Simulation summary

When ScMnPt2 (P4/mmm) is calculated with PBEsol+DMFT, the maximum long-time d-shell magnetic moment in the paramagnetic phase is 3.711 Bohr magnetons and the maximum instantaneous local moment of a d shell is 3.831 Bohr magnetons.
We ran PBEsol+DMFT on W substituting for Mn (W_{Mn}) in Cu3Au-type Ni3Mn (on 1 of 8 sublattice sites) and found that its maximum long-time d-shell magnetic moment in the paramagnetic phase is 3.435 Bohr magnetons and its maximum instantaneous local moment of a d shell is 3.615 Bohr magnetons.
When monoclinic HCrO2 (Cc) is calculated with PBEsol+DMFT, the maximum long-time d-shell magnetic moment in the paramagnetic phase is 2.934 Bohr magnetons and the maximum instantaneous local moment of a d shell is 3.068 Bohr magnetons.
We ran PBEsol+DMFT on a neutral N vacancy (next to 6 Hf) in Hf2VN3 (P-3m1) (24-atom cell) and found that its maximum long-time d-shell magnetic moment in the paramagnetic phase is 1.975 Bohr magnetons and its maximum instantaneous local moment of a d shell is 2.432 Bohr magnetons.
When the (110) surface of TiMnRuAl (F-43m) (4.2 Å film) is calculated with PBEsol+DMFT, the maximum long-time d-shell magnetic moment in the paramagnetic phase is 2.901 Bohr magnetons and the maximum instantaneous local moment of a d shell is 3.199 Bohr magnetons.
We ran PBEsol+DMFT on Ca substituting for Sr (Ca_{Sr}) in tetragonal Sr3Ni4Sb4 (strontium nickel antimonide) (I-42m) (on 1 of 9 sublattice sites) and found that its maximum long-time d-shell magnetic moment in the paramagnetic phase is 0.111 Bohr magnetons and its maximum instantaneous local moment of a d shell is 0.968 Bohr magnetons.
We ran PBEsol+DMFT on monoclinic intermetallic FeIr6Ga5 (C2/m) and found that its maximum long-time d-shell magnetic moment in the paramagnetic phase is 2.825 Bohr magnetons and its maximum instantaneous local moment of a d shell is 2.959 Bohr magnetons.
When the neutral N interstitial (N_{i}) in tetragonal Mg2FeO4 (magnesium iron oxide) (I4_1/amd) (28 atoms/cell) is calculated with PBEsol+DMFT, the maximum long-time d-shell magnetic moment in the paramagnetic phase is 4.653 Bohr magnetons and the maximum instantaneous local moment of a d shell is 4.684 Bohr magnetons.
We ran PBEsol+DMFT on Rb substituting for Tl (8-fold site) in Tl3CoCl5 (I4/mcm) (1 in 12) and found that its maximum long-time d-shell magnetic moment in the paramagnetic phase is 2.868 Bohr magnetons and its maximum instantaneous local moment of a d shell is 2.893 Bohr magnetons.
When the (0001) face of rhombohedral intermetallic CoPd (R-3m) (d_slab = 8.4 Å) is calculated with PBEsol+DMFT, the maximum long-time d-shell magnetic moment in the paramagnetic phase is 1.311 Bohr magnetons, the maximum instantaneous local moment of a d shell is 1.805 Bohr magnetons and the quasi-particle mass in units of the bare band mass is 2.922.
When a neutral F interstitial in NbMoSeTe3 (P3m1) (24-atom cell) is calculated with PBEsol+DMFT, the maximum long-time d-shell magnetic moment in the paramagnetic phase is 0.308 Bohr magnetons and the maximum instantaneous local moment of a d shell is 1.795 Bohr magnetons.
We ran PBEsol+DMFT on A15 IrV3 (Pm-3n) and found that its maximum long-time d-shell magnetic moment in the paramagnetic phase is 0.169 Bohr magnetons and its maximum instantaneous local moment of a d shell is 1.851 Bohr magnetons.
When a (001) film of Co2Ag2Cu (about 11 Å thick (on the ordered crystal's own axes)) is calculated with PBEsol+DMFT, the maximum long-time d-shell magnetic moment in the paramagnetic phase is 1.362 Bohr magnetons, the maximum instantaneous local moment of a d shell is 1.765 Bohr magnetons and the quasi-particle mass in units of the bare band mass is 3.882.
When the (001) surface of IrCo (I41/amd) (9.3 Å film) is calculated with PBEsol+DMFT, the maximum long-time d-shell magnetic moment in the paramagnetic phase is 0.913 Bohr magnetons, the maximum instantaneous local moment of a d shell is 1.688 Bohr magnetons and the quasi-particle mass in units of the bare band mass is 1.824.
When a neutral Co vacancy in CoNi4 (R-3m) (35-atom cell) is calculated with PBEsol+DMFT, the maximum long-time d-shell magnetic moment in the paramagnetic phase is 1.130 Bohr magnetons and the maximum instantaneous local moment of a d shell is 1.718 Bohr magnetons.
When the (1 1 0) face of cubic intermetallic CoCuAl2 (Fm-3m) (d_slab = 4.1 Å) is calculated with PBEsol+DMFT, the maximum long-time d-shell magnetic moment in the paramagnetic phase is 0.525 Bohr magnetons, the maximum instantaneous local moment of a d shell is 1.410 Bohr magnetons and the quasi-particle mass in units of the bare band mass is 1.946.
When Ti substituting for W (Ti_{W}) in rhombohedral WB2 (tungsten boride) (R-3m) (doped with 25% titanium) is calculated with PBEsol+DMFT, the maximum long-time d-shell magnetic moment in the paramagnetic phase is 0.057 Bohr magnetons and the maximum instantaneous local moment of a d shell is 1.559 Bohr magnetons.
We ran PBEsol+DMFT on cubic Rb2CdNiF6 (rubidium cadmium nickel fluoride) (Fm-3m) (remark: not the ground state) and found that its maximum long-time d-shell magnetic moment in the paramagnetic phase is 1.928 Bohr magnetons and its maximum instantaneous local moment of a d shell is 1.946 Bohr magnetons.
When monoclinic SrMgCuF8 (strontium magnesium copper fluoride) (Cm) is calculated with PBEsol+DMFT, the maximum long-time d-shell magnetic moment in the paramagnetic phase is 0.923 Bohr magnetons and the maximum instantaneous local moment of a d shell is 1.302 Bohr magnetons.
We ran PBEsol+DMFT on O substituting for F (O_{F}) (site 2 of 2) in monoclinic Ag2MnF6 (silver manganese fluoride) (C2/m) (doped with 8.33% oxygen) and found that its maximum long-time d-shell magnetic moment in the paramagnetic phase is 2.973 Bohr magnetons and its maximum instantaneous local moment of a d shell is 3.091 Bohr magnetons.
We ran PBEsol+DMFT on Ti4MnCo5 (P4/mmm) and found that its maximum long-time d-shell magnetic moment in the paramagnetic phase is 3.483 Bohr magnetons and its maximum instantaneous local moment of a d shell is 3.645 Bohr magnetons.
We ran PBEsol+DMFT on neutral interstitial Nb (Nb_{i}) in tetragonal BaNb5O8 (barium niobium oxide) (P4/m) (28 atoms/cell) and found that its maximum long-time d-shell magnetic moment in the paramagnetic phase is 0.080 Bohr magnetons and its maximum instantaneous local moment of a d shell is 1.537 Bohr magnetons.
We ran PBEsol+DMFT on tetragonal Mn2Ni9Sb (manganese nickel antimonide) (P4/mmm) and found that its maximum long-time d-shell magnetic moment in the paramagnetic phase is 3.404 Bohr magnetons and its maximum instantaneous local moment of a d shell is 3.594 Bohr magnetons.
We ran PBEsol+DMFT on trigonal intermetallic Fe2Rh3Cu (P-3m1) and found that its maximum long-time d-shell magnetic moment in the paramagnetic phase is 2.810 Bohr magnetons and its maximum instantaneous local moment of a d shell is 2.989 Bohr magnetons.